DFT results

| Crystal | Space group | System | Functional | Remark | Surface energy [J/m²] |
|---|---|---|---|---|---|
| AuGaHf$_4$N$_2$ | P$\bar{6}$m2 | (11$\bar{2}$0)-oriented surface, film thickness 6.4 Å | hybrid DFT (HSE06) | doubtful: it includes the strain energy of another functional's geometry | 1.99 |
| CaCl$_6$CsSb | P312 | (11$\bar{2}$0)-oriented surface, film thickness 14.0 Å | BLYP | doubtful: it includes the strain energy of another functional's geometry | 0.14 |
| Al$_4$IrNi$_2$Rh | P4/mmm | (110)-oriented surface, film thickness 6.2 Å | N12 | doubtful: it includes the strain energy of another functional's geometry | 2.02 |
| Al$_3$RhRu$_2$ | P$\bar{3}$m1 | (10$\bar{1}$0)-oriented surface, film thickness 14.6 Å | WC | doubtful: it includes the strain energy of another functional's geometry | 3.00 |
| NbPd$_2$Zr$_3$ | P4/mmm | (101)-oriented surface, film thickness 12.7 Å | r²SCAN+D3(BJ) | - | 2.44 |
| Fe$_4$MnNi$_2$Pt | Cm | (010)-oriented surface, film thickness 6.8 Å | optPBE-vdW | doubtful: it includes the strain energy of another functional's geometry | 2.07 |
| InLa$_4$Te$_3$ | I4/mmm | (100)-oriented surface, film thickness 16.0 Å | r²SCAN+SOC | doubtful: it includes the strain energy of another functional's geometry | 0.52 |
| Pt$_2$ScSi$_2$ | P4/nmm | (100)-oriented surface, film thickness 9.7 Å | DFT (r2SCAN) | - | 1.62 |
| Hf3MoRu2 | P4/mmm | (110) surface, 11.4 Å film | HISS | doubtful: it includes the strain energy of another functional's geometry | 2.76 |
| CuSi$_2$Zr | P4/nmm | (100)-oriented surface, film thickness 7.4 Å | DFT (PBEsol) | - | 2.13 |
| AuBi$_2$Sr | P4/nmm | (100)-oriented surface, film thickness 4.7 Å | MACE-MPA-0 (machine-learned potential) | - | 0.41 |
| Ir$_3$MgZr$_2$ | P4/mmm | (101)-oriented surface, film thickness 12.4 Å | DFT (PBEsol) | - | 2.40 |
| GaIn$_2$SeTe$_2$ | I4mm | (100)-oriented surface, film thickness 8.4 Å | r²SCAN+D4 | - | 0.27 |
| C$_3$MoTi$_3$ | Cmcm | (001)-oriented surface, film thickness 6.4 Å | r²SCAN+SOC | doubtful: it includes the strain energy of another functional's geometry | 1.88 |
| Mo$_6$NbTa$_5$ | Immm | (001)-oriented surface, film thickness 6.8 Å | HSE12s | doubtful: it includes the strain energy of another functional's geometry | 3.18 |
| GeLaNRu$_2$ | Cmcm | (100)-oriented surface, film thickness 3.9 Å | DFT (PBEsol) | - | 1.66 |
| Rh$_5$Sc$_4$Zr | P4/mmm | (101)-oriented surface, film thickness 12.4 Å | hybrid DFT (HSE06) | doubtful: it includes the strain energy of another functional's geometry | 2.11 |
| Al$_6$Sc$_2$Zr | P6/mmm | (10$\bar{1}$0)-oriented surface, film thickness 19.9 Å | SG4 | doubtful: it includes the strain energy of another functional's geometry | 1.47 |
| Al$_8$Ga$_2$V | P$\bar{1}$ | (001)-oriented surface, film thickness 13.9 Å | DFT (LDA) | doubtful: it includes the strain energy of another functional's geometry | 1.10 |
| GeS$_3$Sc$_6$Se$_2$ | C2/m | (010)-oriented surface, film thickness 16.8 Å | HSEsol | doubtful: it includes the strain energy of another functional's geometry | 1.00 |
| BiCl$_6$CoRb | P312 | (11$\bar{2}$0)-oriented surface, film thickness 10.0 Å | DFT (r2SCAN) | - | 0.17 |
| Nb3CN2 | Immm | (001) surface, 9.4 Å film | PET-OMat-S (machine-learned potential) | - | 1.61 |
| Zr2MnCu | P4/mmm | (110) surface, 4.5 Å film | PET-OMat-S (machine-learned potential) | - | 1.47 |
| ordered Hf$_2$Ge$_{0.5}$Si$_{0.5}$ | P4/mcc | (101)-oriented surface, film thickness 8.1 Å | PET-OMat-S (machine-learned potential) | - | 2.00 |
| MgVN2 | R-3m | (11-20) surface, 7.2 Å film | DFT (PBEsol) | - | 2.11 |
| BaZrO3 | R-3c | (11-20) surface, 8.9 Å film | rigid-ion Morse (force field) | doubtful | 2.13 |
| CuNiSi$_2$Zr | I$\bar{4}$m2 | (100)-oriented surface, film thickness 5.6 Å | DFT (LDA) | doubtful: it includes the strain energy of another functional's geometry | 2.51 |
| BaF$_6$Sn | Fm$\bar{3}$m | (001)-oriented surface, film thickness 9.1 Å | DFT (LDA) | doubtful: it includes the strain energy of another functional's geometry | 0.28 |
| Cu$_2$NiPd$_3$ | P4/mmm | (110)-oriented surface, film thickness 8.3 Å | hybrid DFT (HSE06) | doubtful: it includes the strain energy of another functional's geometry | 1.13 |
| Rb2NaNiF6 | Fm-3m | (110) surface, 5.9 Å film | DFT (r2SCAN) | doubtful: the reference from which the result counts may be unsound | 0.31 |
| Cs$_2$I$_6$Th | P$\bar{3}$m1 | (10$\bar{1}$0)-oriented surface, film thickness 7.2 Å | DFT (r2SCAN) | - | 0.08 |
| O$_3$SnSr | Cmcm | (110)-oriented surface, film thickness 12.2 Å | rigid-ion Morse (force field) | - | 1.52 |